bismuth gallium oxide Bi3GaO6 (Cmc2_1) by r2SCAN meta-GGA -> volume per atom 15.4 Å³/atom
Ca2Ge3O8 (C2/m), free carriers (electrons) by HSE06 + spin-orbit coupling -> S (300 K, doping 1e+18 cm⁻³) -373 μV K⁻¹, S (300 K, doping 1e+19 cm⁻³) -185 μV K⁻¹, S (300 K, doping 1e+20 cm⁻³) -55 μV K⁻¹
WCuO3F2 (P2_1/m), at 300 kelvin by r2SCAN meta-GGA -> frequency below which phonons contribute 50% of κL 65 cm-1, frequency below which phonons contribute 90% of κL 345 cm-1
La2OS2 (P2_1/c) by r2SCAN meta-GGA -> RMS atomic displacement (La, a axis, 298 K) 0.081 angstrom, rms displacement u_rms of La along [010] at T = 298 K 0.081 angstrom, square root of the c-axis mean-square displacement (MSD) of La at 298 K 0.080 angstrom, RMS atomic displacement (O, a axis, 298 K) 0.089 angstrom, rms displacement u_rms of O along [010] at T = 298 K 0.088 angstrom, square root of the c-axis mean-square displacement (MSD) of O at 298 K 0.092 angstrom
NbP2Se6 (P1) by r2SCAN+rVV10 and HSE06 -> largest thickness-shear coupling k² 1.3 %, maximum effective transverse piezoelectric coefficient e31,f 0.28 C/m², maximum energy harvesting figure of merit 0.55 GPa
sulvanite NbCu3Te4 (P-43m) by HSE06 + spin-orbit coupling -> thermoelectric power of the undoped crystal at 900 K with density-of-states scattering 709 μV K⁻¹
bertrandite (Be4Si2O9H2) by r2SCAN meta-GGA -> specific heat at constant volume at 298 K 0.936 J/g·K
Ba2Sb2O2Se3 (C2/m), free carriers (electrons) by r2SCAN + spin-orbit coupling (remark: The undoped crystal's own electrons and holes change the coefficient by 10 μV/K or more up to 10¹⁸ per cm³ at 900 K, and the second set's often at heavier doping and lower temperature too. Those values hang on the gap, and on giving electrons and holes the same relaxation time. r2SCAN usually makes a gap too narrow. HSE06 gives these bands a gap of 1.39 eV) -> highest power factor normalised by the relaxation time at 300 K 18 ×10¹⁰ W/(m K² s), highest power factor normalised by the relaxation time at 600 K 29 ×10¹⁰ W/(m K² s), highest power factor normalised by the relaxation time at 900 K 35 ×10¹⁰ W/(m K² s)
ScNaSi2O6 pyroxene, free carriers (electrons) by r2SCAN + spin-orbit coupling (remark: The electrons are so heavy that they may hop rather than move in bands, which the calculation assumes) -> S (600 K, doping 1e+18 cm⁻³) -825 μV K⁻¹, S (600 K, doping 1e+19 cm⁻³) -627 μV K⁻¹, S (600 K, doping 1e+20 cm⁻³) -428 μV K⁻¹, S (600 K, doping 1e+21 cm⁻³) -230 μV K⁻¹
CaIrGe3 (I4mm) by PBEsol + spin-orbit coupling -> relative increase in electrical resistivity with temperature at 300 K 0.35 % per K, resistivity ρ at T = 77 K 5.9 μΩ·cm, lowest 8 nm nanowire resistivity among the three axes at 300 K 37 μΩ·cm, electronic mean free path λ at T = 300 K weighted by contribution to the current 6.5 nm, τ_Drude (300 K) 9.3 fs, κel at 300 K from the Wiedemann–Franz relation 22 W m⁻¹ K⁻¹
Ba2SrTeO6 (R-3) by r2SCAN meta-GGA -> percent a-axis strain at 1% volumetric strain 0.32, Δc/c0 in percent at a ΔV/V0 of 1% 0.37
palladium(II) metaarsenate (Pmna) by r2SCAN meta-GGA -> frequency of the strongest IR mode 790 cm-1, intensity of the strongest IR band 1625 km/mol, total integrated IR intensity 5163 km/mol, max. polar LO freq. 923 cm-1
vanadium(II) selenide (P6_3/mmc), at 600 kelvin by r2SCAN meta-GGA -> frequency below which phonons contribute 50% of κL 107 cm-1, frequency below which phonons contribute 90% of κL 172 cm-1
Ba2GeSe4 (P21/m) by r2SCAN meta-GGA -> thermal expansion contribution to the band gap temperature coefficient at 300 K 0.16 meV/K, thermal-expansion term of the zero-point band-gap renormalisation -3 meV, thermal expansion contribution to the band gap renormalization at 300 K (including zero-point expansion) 6 meV
Zr3NbC2N2 (R-3m) by r2SCAN meta-GGA -> high-energy cut-off of the phonon spectrum 79 meV
CuBO2 (I-42d) by r2SCAN meta-GGA (remark: signs depend on the cell's orientation) -> second-harmonic generation coefficient d14 -1.97 pm/V